Simulation summary

With DFT-r2SCAN, we obtain for a sheet of SnGeBi4Te8 a theoretical band gap of 0.39 eV.
With DFT-PBE, we obtain for L11 CoPt (spins alternating (11-20) planes) (remark: doubtful: it includes the strain energy of another functional's geometry) an energy relative to the ferromagnetic start of 283.2 meV per Co atom.
With Stillinger-Weber (force field), we obtain for Zn4S2SeTe [Pmm2] (-3% biaxial strain in the (010) plane) an energy relative to the unstrained cell of 19.78 meV/atom and a mean in-plane stress, positive in tension of -4.755 GPa.
With DFT-PBE, we obtain for Hf2ZrO6 [I4/mmm] (at 4 GPa) a theoretical smallest direct gap of 3.721 eV.
With DFT-r2SCAN, we obtain for 4H-germanium (+2% biaxial strain in the (0001) plane) a mean in-plane stress, positive in tension of 3.262 GPa.
Calculations on Mo4S7Se [P3m1] (-1.5% biaxial strain in the (0001) plane) with PBE+D3(BJ) yield a lattice constant a of 3.116 Å, a lattice constant c of 24.43 Å, a density of 5.554 g/cm³, a mean distance to the nearest neighbour of 2.400 Å, a shortest distance from S to its first shell of neighbours of 2.384 Å and a longest distance from S to its first shell of neighbours of 2.392 Å.
Calculations on Nb2C [Fd-3m] with RPBE (remark: doubtful: it includes the strain energy of another functional's geometry) yield a formation energy of -0.47 eV per atom. In the lab, Nb2C (Mo2C type, hexagonal, P63/mmc) shows a formation enthalpy of -190 kJ/mol (298 K).
With DFT-r2SCAN, we obtain for TiGe2O6 [C2] a volume of 15.1 Å³ per atom.